DFT results

rev-vdW-DF2 run on rhombohedral B2 Fe1 N3 (R32), biaxially strained by -2.4% in the (0001) plane, cell otherwise fixed finished: nearest-neighbor distance averaged over all atoms = 1.490 Å, smallest first-neighbour distance of iron = 1.747 Å, longest Fe–X distance (X = first-shell neighbor) = 1.747 Å
DFT (PBE) run on monoclinic Ge5 Si3 (Cm), biaxially strained by -4.5% in the (001) plane, cell otherwise fixed finished: nearest-neighbor distance averaged over all atoms = 2.352 Å, smallest first-neighbour distance of germanium = 2.352 Å, longest Ge–X distance (X = first-shell neighbor) = 2.426 Å
DFT (PBE) run on CoAuIn4 (R-3m), +2.4% biaxial strain in the (10-10) plane, other dimensions held finished: nearest-neighbor distance averaged over all atoms = 2.720 Å, smallest first-neighbour distance of indium = 2.657 Å, longest In–X distance (X = first-shell neighbor) = 3.264 Å
DFT (PBEsol) run on Se2 Sn1, 2D sheet, biaxial in-plane strain ε = -1.5% finished: nearest-neighbor distance averaged over all atoms = 2.691 Å, thickness excluding van der Waals radii = 3.211 Å, smallest first-neighbour distance of tin = 2.691 Å, longest Sn–X distance (X = first-shell neighbor) = 2.691 Å
DFT (PBE) run on cubic Br3 Cs1 Tl1 (Fm-3m), in the CsTlCl3 lattice finished: nearest-neighbor distance averaged over all atoms = 3.048 Å, average first-shell bond length around the Br site = 2.803 Å
DFT (PBEsol) run on monoclinic Al1 Ga1 In1 O6 Sc1 (Cm), biaxially strained by +2.4% in the (001) plane, cell otherwise fixed finished: nearest-neighbor distance averaged over all atoms = 1.885 Å, smallest first-neighbour distance of oxygen = 1.793 Å, longest O–X distance (X = first-shell neighbor) = 2.105 Å
DFT (r2SCAN) run on monoclinic As1 Nb4 P3 (C2), shear strain of +1.5% between the [001] and [010] directions finished: nearest-neighbor distance averaged over all atoms = 2.540 Å, smallest first-neighbour distance of niobium = 2.522 Å, longest Nb–X distance (X = first-shell neighbor) = 2.601 Å
rVV10 run on orthorhombic Br1 Ga1 S1 (Pmmn), in the CrSBr lattice finished: nearest-neighbor distance averaged over all atoms = 2.471 Å, average distance from the Ga site to its 6 nearest neighbors = 2.494 Å
DFT (PBEsol) run on orthorhombic Ge2 Pd1 Ti1 (Pmn21), shear strain of +2.25% between the [001] and [100] directions finished: nearest-neighbor distance averaged over all atoms = 2.559 Å, smallest first-neighbour distance of titanium = 2.603 Å, longest Ti–X distance (X = first-shell neighbor) = 2.687 Å
DFT (r2SCAN) run on monoclinic Ga1 In3 N4 (Pm), shear strain of +3.6% between the [010] and [100] directions finished: nearest-neighbor distance averaged over all atoms = 2.053 Å, smallest first-neighbour distance of gallium = 1.951 Å, longest Ga–X distance (X = first-shell neighbor) = 2.047 Å
DFT (PBEsol) run on cubic Au1 Ni7 (Fm-3m), in the CuNi7 lattice finished: nearest-neighbor distance averaged over all atoms = 2.456 Å, average distance from the Au site to its 12 nearest neighbors = 2.456 Å
DFT (PBE) run on Cl1 K1, in the RbCl lattice finished: nearest-neighbor distance averaged over all atoms = 3.350 Å, average distance from the K site to its 6 nearest neighbors = 3.350 Å